{"formula": "a-In-Zn-O (In:Zn = 1:5) containing an Cl_i defect", "case": "averaged over sites", "xc": "HSE06 (relaxed in HSE06)", "remark": "a learned potential made the glass; not checked against measurements; a lower hop is often missed; one hop doesn't show how mobile it is", "lowest single-hop migration barrier of Cl, charge -1 [eV]": 1.42}
{"formula": "perovskite BaTiO3 with 1 Ga for Ti and 1 Ta for Ti in 8 formula units", "case": "lowest arrangement found, stress-free, space group Cm", "xc": "GGA-PBEsol", "remark": "not checked against measurements", "calculated band gap [eV]": 2.06}
{"formula": "Si0.5Ge0.5(100)-(2×1), with one H on each dimer atom", "case": "reaction Si-H* + Ti(NMe2)4 → Si-Ti(NMe2)3* + HNMe2 (ligand exchange on a hydrogen-ended surface), 1.22 nm² cell", "xc": "r²SCAN+rVV10", "remark": "one random arrangement of the alloy; the saddle covers only part of the step", "ZPE correction to the activation barrier, relative to the adsorbed state [eV]": -0.03, "ZPE correction to the transition state energy, referenced to the separated reactants [eV]": -0.02}
{"formula": "trigonal yttrium oxide fluoride", "case": "substitutional phosphorus on the fluorine site (PF)", "xc": "r²SCAN", "P displacement from the ideal lattice site, charge state +4 [Å]": 2.10}
{"formula": "amorphous silicon oxycarbide with 9% C and no H (modelled as Si42C10O64)", "case": "reaction Si-C + HBr → Si-Br + H-C of one molecule with one Si-C bond, at one 1.89 Å bond picked as typical, with the attacked Si bonded to 3 O and 1 C, and the leaving C to 4 Si at angles of 107°, 114° and 117° to the bond", "xc": "PBE0-D3(BJ) on r²SCAN+rVV10 geometries", "remark": "the glass is a bond-switching model; the molecule splits at another bond first", "calculated Γ–Γ gap of the periodic cell in the product configuration [eV]": 6.36}
{"formula": "amorphous mixed oxide of indium, gallium and zinc in the atomic proportions 1:3:6", "case": "O atom (bonded to 1 Ga and 2 Zn; 2.85 Å from the defect) (the higher in coupling of 2 such) at interstitial H (charge -1; as H on metal; nearest metals Zn at 1.6 Å, Zn at 1.9 Å, Zn at 2.7 Å, Ga at 2.9 Å and Zn at 3.3 Å)", "xc": "HSE06 on r²SCAN geometries", "remark": "such values missed their lab check; a learned potential made the glass; usually not the lowest form at this charge; includes a lasting rearrangement of the glass", "C_Q (e²qQ/h) of ¹⁷O [MHz]": 5.20}
{"formula": "platinum dialuminide (PtAl₂)", "sg": "Fm3̄m", "case": "I at a vacancy trap on the Al sublattice, 4 Pt and 6 Al around the I atom, energy to form the vacancy counted, I2 gas as the I source, removed Al placed in a pure Al reservoir", "xc": "PBEsol on rescaled r²SCAN geometries", "remark": "not checked against measurements", "solution energy E_sol excluding zero-point energy [eV]": 2.53, "solution energy with zero-point vibrational energy (ZPVE) evaluated at the r2SCAN level [eV]": 2.55}
{"formula": "(0001) face of wurtzite-structure ZnO after hydroxylation, carrying 5.6 OH bridges per nm²", "case": "Ga atom (in C4H10Ga; bonded to 2 C, and to 2 O of the surface) of reacted GaEt3 (split into C4H10Ga (on O) and C2H5 (on Zn)), coverage 0.92 × 10¹⁴ cm⁻²", "xc": "r²SCAN ΔSCF on r²SCAN+rVV10 geometries", "remark": "not checked against measurements; the slab has an unscreened polarization field; other products may be lower", "ΔBE Ga 2p3/2 vs. isolated GaEt3 molecule (Ga bonded to 3 C) [eV]": -2.96, "initial-state part of the Ga 2p3/2 shift (relative to Ga bonded to 3 C in gaseous GaEt3) [eV]": -2.13, "final-state (screening) part of the Ga 2p3/2 shift (relative to Ga bonded to 3 C in gaseous GaEt3) [eV]": -0.83}
{"formula": "(0001) surface of titanium carrying 3.4 Br per nm² on the terrace", "case": "etch step *TiBr2 + *Br → TiBr3(g) (the Ti is an adatom, and takes Br from the terrace), periodic surface cell, 1.19 nm² in area", "xc": "transition-state theory on RPBE//r²SCAN+rVV10", "remark": "not checked against measurements; a higher saddle may lie on the way; its electronic state is in doubt; r2SCAN+rVV10's magnetism here may be an artefact; the products lie above the transition state", "log10 of the rate coefficient for barrier crossing in s⁻¹ at 25 °C": 10.9, "log10 of the rate coefficient for barrier crossing in s⁻¹ at 250 °C": 11.7, "log10 of the rate coefficient for barrier crossing in s⁻¹ at 600 °C": 12.1}
{"formula": "molybdenum hemicarbide (Mo₂C)", "sg": "Pbcn", "case": "ζ-Fe₂N-type, a shortest and b longest, slip plane (010), shear direction [001], other stresses zero", "xc": "r²SCAN", "lowest Γ-point optical mode frequency at a shear strain of 14% (imaginary frequencies given as negative) [THz]": 3.27, "lowest Γ-point optical mode frequency at a shear strain of 17.5% (imaginary frequencies given as negative) [THz]": 2.90}
{"formula": "a single Sb adatom on bare WC(0001), ending in W", "xc": "r²SCAN+rVV10", "remark": "not checked against measurements", "adatom adsorption energy E_ads (gas-phase atom as zero, negative if bound) [eV]": -4.636}
{"formula": "the aqueous conversion of [VCl2(OH)2(H2O)2]⁻ (octahedral, triplet) to [VCl2(OH)2(H2O)]⁻ (trigonal bipyramidal, triplet)", "case": "balanced by liquid water", "xc": "ωB97M-V/SMD//B3LYP-D4 with no outer waters", "remark": "not checked against measurements", "standard Gibbs energy change at 25 °C [kJ/mol]": -5.9}
{"formula": "surface reaction CH₂CHCH* → CHCHCH* + H* over θ-CuAl₂(101) (Al/Cu termination)", "xc": "r²SCAN+rVV10//rev-vdW-DF2", "remark": "the same calculation in rev-vdW-DF2 missed its lab check; the surface itself rearranges", "activation barrier relative to the adsorbed reactant [eV]": 1.10}
{"formula": "ZrSSe-on-SnSe₂ bilayer with the ZrSSe layer ordered S-Zr-Se upward, in the intermediate stacking midway between AbC AbC and AbC BcA", "case": "bottom-up stacking notation, uppercase anions, strained into a commensurate 1×1 cell", "xc": "optB86b-vdW", "remark": "not checked against measurements; sensitive to the choice of valence shells", "ΔE relative to AbC AbC stacking [meV per unit cell]": 21.48, "d_int (distance between the layers' facing atomic planes) [Å]": 3.128}
{"formula": "reaction AlH3(N(CH3)3)* → AlH3* + N(CH3)3* on Al/Sc-terminated Al3Sc(111) precovered with 3.0 (Cp) per nm²", "case": "slab area 2.03 × 10⁻¹⁴ cm² per cell", "xc": "RPBE//rev-vdW-DF2", "remark": "the surface itself rearranges; may include a further rebuilding of the surface; no saddle was found on the path", "energy barrier of the proposed pathway from the adsorbed reactant [eV]": 0.41}
{"formula": "reaction Al(dmap)Cl* → AlCl* + dmap* on Al-terminated NiAl(100)", "case": "dmap: 1-dimethylamino-2-propoxide", "xc": "rev-vdW-DF2", "remark": "this method missed its lab check; DFT didn't follow the whole path", "activation barrier relative to the adsorbed reactant [eV]": 0.74}
{"formula": "aluminium arsenide (AlAs)", "sg": "F4̄3m", "case": "S_As at the As core of the 30° Shockley partial dislocation, Burgers vector 1/6⟨112⟩, line along ⟨110⟩, glide plane (111), core structure: glide set, with its core atoms paired along the line, one defect per 16.1 Å of line", "xc": "r²SCAN", "remark": "this method missed its lab check in Si; includes the potential of a charged line, which depends on the cell", "E_b to the dislocation (E_b > 0 attractive), E_F at midgap, q_core = -1, q_bulk = +1 [eV]": 1.24, "defect–dislocation binding energy for q = +1, positive for attraction [eV]": 0.09}
{"formula": "Nb(CH₃)₃Cl₂ adsorbed on a silicon-terminated NbSi₂(101̄2) slab precovered with 5.2 iodine atoms per nm²", "case": "slab area 1.53 × 10⁻¹⁴ cm² per cell", "xc": "RPBE//rev-vdW-DF2", "remark": "the same calculation in rev-vdW-DF2 missed its lab check on clean surfaces", "adsorption energy E_ads (negative = bound) [eV]": 0.21}
{"formula": "isolated slab with 6 metal-atom layers built from bulk ferroelectric Pca21 Hf₀.₅Zr₀.₅O₂ in the (001) orientation", "case": "slab with 2 NH₃ taken up per side in a 26 Å² cell, c as the polar axis, Hf planes alternating with Zr planes, positive/negative faces defined as cut", "xc": "one-shot HSE06 on r²SCAN+rVV10 orbitals and geometries", "remark": "not checked against measurements; the lowest empty level may be a vacuum state; the film left that phase as it relaxed, and what it became depends on the search; sensitive to the arrangement of H; the k-mesh can miss a band edge", "electron affinity of the negative polar surface [eV]": 0.57, "calculated band gap (counting any surface states) [eV]": 4.53}
{"formula": "decomposition of SiH₂I₂* to SiH₂I* + I* over silicon-terminated tetragonal MoSi₂(112) with preadsorbed bromine (6.5 atoms/nm²)", "case": "slab area 1.24 × 10⁻¹⁴ cm² per cell", "xc": "harmonic transition-state theory on RPBE//rev-vdW-DF2", "remark": "the layer has a lower arrangement that the search missed; the barrier may be too high, as the path starts above the reactants' lowest state; the surface itself rearranges; the layer rearranges into a higher form than its reference, and a lower one may exist", "log10 of the probability of reaction per impinging gas molecule at 300 °C, provided the layer does not block it": -36.0}
{"formula": "sublimation 1/2 Nb2(OiPr)8(OMe)2(s) → NbC13H31O5(g)", "case": "molecular crystal, P1̄, Z = 1 per primitive cell, hypothetical packing taken from the Ta analogue", "xc": "rev-vdW-DF2", "remark": "this method missed its lab check on differences between like compounds", "vibrational zero-point energy of the vapour relative to the solid [kJ/mol]": -4.8}
{"formula": "amorphous Si₂N₂O slab with 1.7 NH₂/nm², 3.4 OH/nm² and 3.4 NH/nm² on its surface", "case": "Hf atom (bonded to 4 Br, and to 2 N of the surface) of intact adsorbed HfBr4, coverage 0.85 × 10¹⁴ cm⁻²", "xc": "HSE06 ΔSCF on r²SCAN+rVV10 geometries", "remark": "not checked against measurements; one small patch, and a learned potential made the glass; the surface is metastable, as it has a lower form; less sure for a transition metal in a compound", "Hf 4f7/2 BE shift from Hf with 4 bonded Br neighbors in HfBr₄ vapor [eV]": -1.75}
{"formula": "wurtzite gallium mononitride", "sg": "P6₃mc", "case": "scandium-calcium pair (ScGa–CaGa), charge +1, spin 1, about Cs symmetry, nucleus: Ga with 4 N at 1.93 to 1.96 Å, 1.96 Å from the atom with the most spin, mean of 2 alike", "xc": "HSE", "⁶⁹Ga quadrupolar coupling constant C_Q [MHz]": 22.6, "quadrupole asymmetry parameter": 0.16, "N↑ − N↓ in the atom's Voronoi cell [electrons]": -0.008, "integrated s spin density inside the atomic PAW sphere [electrons]": -0.006, "p-projected spin magnetization within the atom's PAW sphere [electrons]": -0.012, "atomic d spin population ρ_d (PAW sphere) [electrons]": 0.009}
{"formula": "InGaZnO₄ (amorphous)", "case": "In atom (bonded to 5 O; to 6 O without the defect; 2.44 Å from the defect) at an O vacancy holding one H (charge -1; as H on metal; the missing O was bonded to 1 In, 1 Ga and 1 Zn; nearest metals Ga at 1.7 Å, Zn at 1.7 Å, In at 2.4 Å, Ga at 2.6 Å and In at 2.9 Å)", "xc": "LAK on r²SCAN geometries", "remark": "such values missed their lab check, which had only other elements; a learned potential made the glass; it may ionize in a larger cell; metals trap two of the electrons, and in HSE06 such forms are almost never as stable as charge +1", "nuclear quadrupole interaction constant C_Q(¹¹⁵In) [MHz]": 265}